Computed values

| formula | symmetry | case | method | remark | result |
|---|---|---|---|---|---|
| tetragonal Nb2Co2InSb | I-42d, #122 | - | HSE06 with spin–orbit coupling | - | electrical conductivity per relaxation time σ/τ of the undoped material at 600 K 0.0010 ×10¹⁸ per Ω m s; electrical conductivity per relaxation time σ/τ of the undoped material at 900 K 0.036 ×10¹⁸ per Ω m s |
| MgSO4·5H2O | P-1 | - | r2SCAN+rVV10 | - | specific isochoric heat capacity cv at T = 298 K 1.26 J/(g K) |
| orthorhombic SrCdGe | Pnma, #62 | - | HSE06 with spin–orbit coupling | - | S_undoped(300 K) -28 μV/K; S_undoped(600 K) -40 μV/K; S_undoped(900 K) -42 μV/K |
| Y2AgCuO4 | P-6m2 | electrons | r2SCAN with spin–orbit coupling | - | 600 K Seebeck coefficient when doped to 1e+18 carriers per cubic centimeter -578 μV/K; 600 K Seebeck coefficient when doped to 1e+19 carriers per cubic centimeter -380 μV/K; 600 K Seebeck coefficient when doped to 1e+20 carriers per cubic centimeter -191 μV/K; 600 K Seebeck coefficient when doped to 1e+21 carriers per cubic centimeter -50 μV/K |
| Ag2PO3F | C2/c | - | DFT (r2SCAN) | - | average phonon frequency of the Ag atoms 76 1/cm; average phonon frequency of the P atoms 611 1/cm; average phonon frequency of the O atoms 471 1/cm; average phonon frequency of the F atoms 339 1/cm |
| trigonal HgCdS2 | P3m1, #156 | mobile holes (h⁺) | HSE06 with spin–orbit coupling | - | 900 K Seebeck coefficient when doped to 1e+18 carriers per cubic centimeter 700 μV/K; 900 K Seebeck coefficient when doped to 1e+19 carriers per cubic centimeter 508 μV/K; 900 K Seebeck coefficient when doped to 1e+20 carriers per cubic centimeter 314 μV/K; 900 K Seebeck coefficient when doped to 1e+21 carriers per cubic centimeter 143 μV/K |
| triclinic Ca4GeN4 | P-1, #2 | - | DFT (r2SCAN) | - | ωLO,max 692 1/cm |
| wurtzite zinc monoselenide | - | T = 300 K | DFT (r2SCAN) | - | percentage ratio of third-order to harmonic forces under classical thermal sampling 21; 4ph percentage of the scattering rate of heat-carrying modes 17; percentage of κ_lat carried by phonon coherences 0.00 |
| trigonal CuRhAsO6 | P-31c, #163 | - | DFT (r2SCAN) | - | average phonon frequency of the Cu atoms 176 1/cm; average phonon frequency of the Rh atoms 273 1/cm; average phonon frequency of the As atoms 260 1/cm; average phonon frequency of the O atoms 469 1/cm |
| monoclinic lithium indium double tungstate | C2/c, #15 | T = 600 K | DFT (r2SCAN) | - | median phonon mean free path for heat conduction 9.2 nm; thermal-conductivity-weighted median phonon group velocity 2.4 km s⁻¹; τ_median of heat-conducting phonons 3.6 ps |
| anti-Ruddlesden-Popper Sr4P2O | I4/mmm, #139 | - | r2SCAN+rVV10 | - | % change in a per 1% change in cell volume 0.33; per cent change in c-axis length for a unit-cell volume change of 1 per cent 0.35 |
| orthorhombic MnGeF4 | Pmn2_1, #31 | - | r2SCAN+U | - | ΔEf -2.51 eV per atom |
| TiCuSi | Pnma | - | DFT (r2SCAN) | - | phonon energy ħω below which 50% of the resistivity ρ(77 K) arises 18 meV |
| γ-GaSe | R3m | electrons | r2SCAN with spin–orbit coupling | - | 900 K Seebeck coefficient when doped to 1e+18 carriers per cubic centimeter -682 μV/K; 900 K Seebeck coefficient when doped to 1e+19 carriers per cubic centimeter -485 μV/K; 900 K Seebeck coefficient when doped to 1e+20 carriers per cubic centimeter -292 μV/K; 900 K Seebeck coefficient when doped to 1e+21 carriers per cubic centimeter -122 μV/K |
| Pd3Tl2S2 | R-3m | - | DFT (r2SCAN) | - | resistivity ρ at 300 K 67.0 μΩ-cm |
| KNaZnP2O7 | P21/c | at 300 K | DFT (r2SCAN) | - | cutoff frequency for 50% of the phonon heat transport in 100 nm grains 50 1/cm; cutoff frequency for 90% of the phonon heat transport in 100 nm grains 220 1/cm |
| triclinic BaAu2GeSeS3 | P1, #1 | - | HSE06 with spin–orbit coupling | - | S (undoped, τ ∝ 1/DOS, 900 K) -207 μV/K |
| orthorhombic LiNO3·3H2O | Cmcm, #63 | n-type carriers | r2SCAN with spin–orbit coupling | - | 900 K Seebeck coefficient when doped to 1e+18 carriers per cubic centimeter -765 μV/K; 900 K Seebeck coefficient when doped to 1e+19 carriers per cubic centimeter -567 μV/K; 900 K Seebeck coefficient when doped to 1e+20 carriers per cubic centimeter -368 μV/K; 900 K Seebeck coefficient when doped to 1e+21 carriers per cubic centimeter -173 μV/K |
| orthorhombic Li2PdP2O7 | Imma, #74 | T = 600 K | DFT (r2SCAN) | - | lattice thermal conductivity (kL) 2.4 W/(m·K); monoisotopic lattice thermal conductivity 2.4 W/(m·K); lattice thermal conductivity at a crystallite size of 100 nm 2.0 W/(m·K); phonon thermal diffusivity Dph 0.83 mm²/s; volumetric heat capacity at constant volume 2.88 MJ/(m³ K); anharmonic linewidth/frequency (heat-capacity-weighted, %) 4.0 |
| cubic HoPtSb | F-43m, #216 | - | hybrid DFT (HSE06) | - | carrier concentration n = p in the undoped material at 600 K 2.4e+16 per cm³; carrier concentration n = p in the undoped material at 900 K 7.1e+17 per cm³ |
| rhombohedral Ga7S10 | R32, #155 | - | DFT (r2SCAN) | - | Raman shift of the strongest line 342 1/cm; area percentage of the strongest Raman peak 14; Raman scattering efficiency S of the strongest mode 350 ×10⁻⁹ per cm per sr; Raman efficiency (total) 2500 ×10⁻⁹ per cm per sr; average electronic contribution to the dielectric constant 5.23 |
| monoclinic Na5NpO6 | C2/m, #12 | n-type carriers | r2SCAN with spin–orbit coupling | The undoped crystal's own electrons and holes change the coefficient by 10 μV/K or more up to 10¹⁹ per cm³ at 600 K and up to 10²⁰ at 900 K, and the second set's often at heavier doping and lower temperature too. Those values, of which some even have their sign reversed, hang on the gap, and on giving electrons and holes the same relaxation time. r2SCAN usually makes a gap too narrow. HSE06 gives these bands a gap of 2.94 eV; The electrons are so heavy that they may hop rather than move in bands, which the calculation assumes | 300 K Seebeck coefficient when doped to 1e+18 carriers per cubic centimeter -820 μV/K; 300 K Seebeck coefficient when doped to 1e+19 carriers per cubic centimeter -622 μV/K; 300 K Seebeck coefficient when doped to 1e+20 carriers per cubic centimeter -423 μV/K; 300 K Seebeck coefficient when doped to 1e+21 carriers per cubic centimeter -218 μV/K |
| orthorhombic Li2VO2(PO4) | Pna2_1, #33 | - | DFT (r2SCAN) | - | maximum thickness-shear electromechanical coupling coefficient k² 6.5 %; largest thin-film piezoelectric coefficient e31,f 0.48 C/m2; highest piezoelectric harvester figure of merit 3.0 GPa |
| tetragonal Ba3Sc2O5F2 | I4/mmm, #139 | - | DFT (r2SCAN) | - | V/N 15.9 Å³/atom |